compound & system & functional & remark & activation barrier from the adsorbed reactant [eV] \\
\hline
the reaction CH3CHCH2* → CH2CHCH2* + H* on Rh(111) precovered with 9.9 CO per nm² & 1.01 nm² cell & RPBE//rev-vdW-DF2 & the reactant is unbound in this method, so this means little & 0.44 \\
the reaction Ru(PhEt)(chd)* → Ru(cyclo[C(CHCH3)CHCHCHCHCH])(chd)* + H* on Ru(0001) precovered with 7.5 NH per nm² & 1.59 nm² cell, PhEt: ethylbenzene, chd: 1,3-cyclohexadiene & RPBE//rev-vdW-DF2 & the reactant is unbound in this method, so this means little & 2.17 \\